DFT results

Compound	Symmetry	Functional	Result
LaMgGeH	P4/nmm	r²SCAN	field gradient Vzz (H) -0.15 ×10²¹ V/m²; field gradient's asymmetry (H) 0.00; quadrupole coupling size (H) 0.010 MHz; highest NQR line (H) 0.008 MHz
Al7Pd2Y2La	R-3m, rhombohedral	r²SCAN	field gradient Vzz (Pd) -1.81 ×10²¹ V/m²; field gradient's asymmetry (Pd) 0.00; quadrupole coupling size (Pd) 28.9 MHz; highest NQR line (Pd) 8.66 MHz
SrCeCuSeS2	Cmcm	r²SCAN	field gradient Vzz (Sr) -3.44 ×10²¹ V/m²; field gradient's asymmetry (Sr) 0.66; quadrupole coupling size (Sr) 25.4 MHz; highest NQR line (Sr) 4.07 MHz; field gradient Vzz (Cu) -1.95 ×10²¹ V/m²; field gradient's asymmetry (Cu) 0.81
Fe5Co2	R-3m	r²SCAN	field gradient Vzz (Co) 0.25 ×10²¹ V/m²; field gradient's asymmetry (Co) 0.00; quadrupole coupling size (Co) 2.52 MHz; highest NQR line (Co) 0.540 MHz
SnTi3H2	Ama2, orthorhombic	r²SCAN	field gradient Vzz (Sn) 1.58 ×10²¹ V/m²; field gradient's asymmetry (Sn) 0.43
LaSc2Pd3	P4/mmm	r²SCAN	field gradient Vzz (La) -20.3 ×10²¹ V/m²; field gradient's asymmetry (La) 0.00; quadrupole coupling size (La) 101 MHz; highest NQR line (La) 21.6 MHz; field gradient Vzz (Sc) 1.60 ×10²¹ V/m²; field gradient's asymmetry (Sc) 0.00
AlMg	Cmcm, orthorhombic	r²SCAN	field gradient Vzz (Mg) -0.22 ×10²¹ V/m²; field gradient's asymmetry (Mg) 0.25; quadrupole coupling size (Mg) 1.08 MHz; highest NQR line (Mg) 0.320 MHz; field gradient Vzz (Al) 1.35 ×10²¹ V/m²; field gradient's asymmetry (Al) 0.32
Pa3PbRb4O12	Im-3m, cubic	r²SCAN	field gradient Vzz (Rb) -1.13 ×10²¹ V/m²; field gradient's asymmetry (Rb) 0.00; quadrupole coupling size (Rb) 3.65 MHz; highest NQR line (Rb) 1.83 MHz; field gradient Vzz (Pb) 0.00 ×10²¹ V/m²
RuSrB	P4/nmm, tetragonal	r2SCAN+rVV10	field gradient Vzz (Sr) -9.12 ×10²¹ V/m²; field gradient's asymmetry (Sr) 0.00; quadrupole coupling size (Sr) 67.3 MHz; highest NQR line (Sr) 11.2 MHz; field gradient Vzz (Ru) 16.8 ×10²¹ V/m²; field gradient's asymmetry (Ru) 0.00
C12H9ClFNO3	P-1, triclinic	r2SCAN+rVV10	field gradient Vzz (N) -5.27 ×10²¹ V/m²; field gradient's asymmetry (N) 0.18; quadrupole coupling size (N) 2.61 MHz; highest NQR line (N) 2.07 MHz; field gradient Vzz (Cl) 36.7 ×10²¹ V/m²; field gradient's asymmetry (Cl) 0.18
MgCa3N2	C2/m, monoclinic	r2SCAN+rVV10	field gradient Vzz (Mg) 2.41 ×10²¹ V/m²; field gradient's asymmetry (Mg) 0.10; quadrupole coupling size (Mg) 11.6 MHz; highest NQR line (Mg) 3.47 MHz
Rb2TeBr4F2	C2/m	r2SCAN+rVV10	field gradient Vzz (Rb) -2.64 ×10²¹ V/m²; field gradient's asymmetry (Rb) 0.97; quadrupole coupling size (Rb) 8.53 MHz; highest NQR line (Rb) 4.89 MHz; field gradient Vzz (Te) 20.3 ×10²¹ V/m²; field gradient's asymmetry (Te) 0.04
C12H8FeN10	C2/m, monoclinic	r2SCAN+rVV10	field gradient Vzz (Fe) -2.03 ×10²¹ V/m²; field gradient's asymmetry (Fe) 0.56
RhMnZrHf	P4mm, tetragonal	r²SCAN	field gradient Vzz (Hf) 0.25 ×10²¹ V/m²; field gradient's asymmetry (Hf) 0.00; quadrupole coupling size (Hf) 20.5 MHz; highest NQR line (Hf) 4.39 MHz; field gradient Vzz (Zr) -0.44 ×10²¹ V/m²; field gradient's asymmetry (Zr) 0.00
ZnCoFe4O8	R3m	r2SCAN+U	field gradient Vzz (Zn) -0.76 ×10²¹ V/m²; field gradient's asymmetry (Zn) 0.00; quadrupole coupling size (Zn) 2.24 MHz; highest NQR line (Zn) 0.672 MHz; field gradient Vzz (Co) 0.20 ×10²¹ V/m²; field gradient's asymmetry (Co) 0.00
Ga2RuSc8	C2/m, monoclinic	r²SCAN	field gradient Vzz (Ru) -12.0 ×10²¹ V/m²; field gradient's asymmetry (Ru) 0.55; quadrupole coupling size (Ru) 134 MHz; highest NQR line (Ru) 38.1 MHz; field gradient Vzz (Ga) -2.67 ×10²¹ V/m²; field gradient's asymmetry (Ga) 0.81